formula & case & method & remark & quadrupole coupling C_Q of ¹⁷O [MHz] \\
\hline
reduced-density amorphous InGaZnO$_{4}$ (ρ = 4.75 g cm⁻³) & O atom (bonded to 2 In and 1 Ga; 3.24 Å from the defect) at interstitial H (charge -1; as a hydroxyl; nearest metals Zn at 2.3 Å, Ga at 2.3 Å, In at 2.6 Å, In at 2.8 Å and In at 2.8 Å) & HSE06 on r²SCAN geometries & such values missed their lab check; a learned potential made the glass; it may ionize in a larger cell; metals trap two of the electrons, and in HSE06 such forms are almost never as stable as charge +1; includes a lasting rearrangement of the glass & 5.00 \\